MgO, Pt_Mg center, charge 0, spin 1, about Oh symmetry, nucleus: Mg with 6 O at 2.10 to 2.12 Å, 2.99 Å from the atom with the most spin, mean of 12 alike; DD-PBE0 on HSE06 geometries (remark: the isotropic part lacks core polarization); ²⁵Mg Fermi contact term a_iso: 0.38 MHz; ²⁵Mg axial hyperfine parameter b (A∥ = a + 2b): -0.12 MHz
CHCCHO* + O* -> CHCCO* + OH* on Rh (100); RPBE//rev-vdW-DF2 (remark: not checked against measurements); surface reaction energy ΔE, each adsorbate in its own cell: -0.45 eV
Pb2ZrTiO6 (R3m), Au on Ti's site; DD-RSH-CAM; distance between Au and its nearest neighbor O in the +1 charge state: 1.97 Å; off-center displacement of Au (charge state +1): 0.17 Å; distance between Au and its nearest neighbor O in the -1 charge state: 1.98 Å; off-center displacement of Au (charge state -1): 0.12 Å; distance between Au and its nearest neighbor O in the -3 charge state: 1.98 Å; off-center displacement of Au (charge state -3): 1.08 Å
Ge, (In_Ge–Ga_Ge) defect complex, spin-polarized, total moment 1 μB at charge state -1 and 0 μB at charge state -2; hybrid DFT (HSE06) (remark: the pair isn't bound at some charges; such energies were too low in their lab check); vertical emission energy for radiative electron capture at charge state -1: 0.21 eV; vertical photoionization energy for hole emission from charge state -1: 0.58 eV
amorphous SiOₓ with x = 1.75 (modelled as Si40O70), reaction Si-Si + NH3 → Si-NH2 + H-Si of one molecule with one Si-Si bond, at one 2.31 Å bond picked as typical, with the attacked Si bonded to 3 O and 1 Si, and the leaving Si to 3 O and 1 Si at angles of 104°, 112° and 113° to the bond, before the molecule comes; r2SCAN+rVV10 (remark: the glass is a bond-switching model); atoms-in-molecules (AIM) charge on the Si undergoing attack: 2.48 e; Bader effective charge of the departing Si atom: 2.61 e
OsSi (Pm3̄m, cubic), free-standing (111) slab, 1.78 nm thick,, 21-atomic-layer slab, Si termination on both surfaces, 300 K, current ∥ [101̄]; RPBE on rescaled r2SCAN geometries (remark: not checked against measurements); width-normalised Sharvin conductance GSh/W: 11.0 G₀/nm; ballistic conductance per unit area: 0.472 ×10¹⁵ S/m²; ballistic G/A as a fraction of the bulk value: 0.982; bulk-normalized conductivity (CRTA, same τ as bulk): 0.653
aqueous oxidation of the Ge-Ge bond of GeH3-GeH3 (a cluster model of germanium) by H2O2 with HCl, microsolvated by 3 additional waters, 1 M etchant with its components preassociated, oxidation in a single step; LC-ωPBE-D3(BJ)/SMD//B3LYP-D4 (remark: this method missed its lab check; the change with temperature is unreliable; ωB97M-V's barriers for Ge and SiGe are far above those from measured etch rates); log10 of the pseudo-first-order Eyring rate constant per bond in s⁻¹ at 80 °C and 1 mol/L preassociated etchant: -15.0
gaseous Pt(CO)3(NMe3), name: tricarbonyl(trimethylamine)platinum; PBE0-D3(BJ)//ωB97X-D3(BJ) (remark: not checked against measurements); first vertical ionization energy: 7.86 eV; adiabatic ionization energy: 7.28 eV; adiabatic EA with the anion optimized to a complex of weakly interacting fragments: 1.23 eV; anion vertical detachment energy (anion consists of loosely bound fragments): 1.61 eV
reaction WOCl4(g) + 3 HCOOH(g) → W(s) + 3 CO2(g) + 4 HCl(g) + H2O(g); ωB97M(2) with measured sublimation enthalpies (remark: the same calculation in ωB97M-V missed its lab check); reaction enthalpy at 298 K: 0.54 eV
ordered In₀.₅Al₀.₅P (P4̄m2, tetragonal), Ga_Al center; hybrid DFT (HSE06); only stable charge state: 0.00 e
clean (111) surface of Cu₂O, surface Cu atom (bonded to O, and to Cl of the adsorbate; 0.6 Å below the adsorbate-free surface's top heavy atom) beside reacted SiH2Cl2 (split into ClH2Si (on Cu and O) and Cl (on Cu)), adsorbed at an areal density of 0.81/nm²; r2SCAN on r2SCAN+rVV10 geometries (remark: another termination may be more stable; the surface is metastable, as it has a lower form; includes a rearrangement of the slab; other products may be lower); ground-state q_Bader(Cu): 0.50 e; net Bader charge of the core-ionized copper atom, core-hole charge included: 1.05 e
the aqueous oxidation of the Si-H bond of SiH(CH3)2-H (a cluster model of hydrogen-rich SiC or SiCO) by HO2⁻, 3 further explicit waters, etchant at 1 mol/L, an alternative to the lowest path found, multistep oxidation; PBE0-D3(BJ)/SMD//B3LYP-D4 (remark: this method missed its lab check); maximum Gibbs energy rise from the reactants or any minimum to a later transition state at 25 °C: 78.7 kJ/mol
pristine Ru(0001), band of the rock of CH3 bonded to C (mixed with the wag of CH2 bonded to C and Zn; the 2nd highest in wavenumber of 4 such; one mode per cell) at the reacting site after the step ZnEt2 → ZnEt* + Et*, 1.0 nm² supercell; r2SCAN+rVV10 (remark: such values missed their lab check in r2SCAN+rVV10; the product may have lower forms); harmonic vibrational wavenumber ν̃: 1144 cm-1; harmonic wavenumber ν̃ of the deuterated analogue (D instead of H): 945 cm-1
ordered GeSe₀.₇₅S₀.₂₅ (P1̄, triclinic), Pdᵢ center, ordered alloy, elemental reference states for all atomic chemical potentials; r2SCAN+rVV10 with HSE06 band edges (remark: a lower state may be missing; not checked against measurements); defect formation energy at mid-gap: 0.27 eV; favored charge state for the Fermi level at the gap center: 0.00 e
SiMe3(NMe2) adsorbed on Si(111), with one F on each top Si atom, molecular adsorbate, areal density 0.87 nm⁻²; r2SCAN+rVV10 (remark: not checked against measurements; the gap nearly closes, so it's sensitive to the cell and method; an idealized termination); adsorption energy E_ads (negative = exothermic): -0.38 eV
amorphous indium gallium zinc oxide with an atomic ratio of In:Ga:Zn = 1:3:2, O atom (bonded to 1 Ga and 2 Zn; 2.66 Å from the defect) at an O vacancy holding one H (charge +1; as H on metal; the missing O was bonded to 2 Ga and 2 Zn; nearest metals Zn at 1.7 Å, Ga at 1.9 Å, Ga at 2.3 Å, Zn at 2.4 Å and Ga at 3.4 Å); DFT (r2SCAN) (remark: such values missed their lab check; a learned potential made the glass); oxygen-17 quadrupolar coupling C_Q: -3.46 MHz; electric field gradient asymmetry parameter: 0.85